Formula & Symmetry & System & Method & Result \\
\hline
Bi₂InCdNa(111̄) & No. 10 & - & r²SCAN+rVV10 & specific surface energy 0.4 J/m2 \\
Ba₂Sb₂Te₅ & No. 19 & - & HSEsol & enthalpy of formation -1.0 eV per atom \\
Li2PtH6 & Fm-3m & - & r2SCAN & energy required to liberate one H₂ molecule 0.40 eV per molecule; first-step weight loss due to H₂ release 0.94 % \\
La2Fe3Ga14 & I4mm & double counting: fixed, bands: r2scan, kelvin: 600 & r²SCAN+DMFT at 600 K with a fixed double counting, paramagnetic & E_g (DMFT, paramagnetic) 0.0 eV; largest persistent on-site moment along one axis in the paramagnetic DMFT solution 0.99 μ_B; largest DMFT instantaneous on-site magnetic moment (z component) 1.96 μ_B \\
In₂TeSe₅ & No. 1 & - & r²SCAN+rVV10 & enthalpy of formation -0.4 eV per atom \\
HgAgBr₃ & No. 8 & - & r²SCAN+rVV10 & crystallographic density D_x 6.57 g cm⁻³; cohesive energy 2.14 eV per atom \\
TiCa₄O₅ & No. 166 & - & r²SCAN+U & net magnetic moment μ 0.0 μ_B/atom \\
ZrAs2Se5 & P-1 & - & r²SCAN+rVV10 & enthalpy of formation -0.6 eV per atom \\
PtTiSF6 & I-42d & - & r²SCAN+U+rVV10 & calculated bandgap 2.2 eV \\
SrHg2As2 & P-3m1 & - & r²SCAN+rVV10 & crystallographic density D_x 8.23 g cm⁻³; E_hull (compound itself excluded from the hull) 44 meV/atom; cohesive energy 2.43 eV per atom; density of states at the Fermi energy 0.04 per eV per atom \\
ReCrO₄ & No. 2 & - & r²SCAN+U & enthalpy of formation -2.0 eV per atom \\
InScFr₂Cl₆ & No. 225 & - & HSEsol & calculated direct gap E_g^dir 3.63 eV; crystallographic density D_x 4.15 g cm⁻³; E_hull (compound itself excluded from the hull) 28 meV/atom \\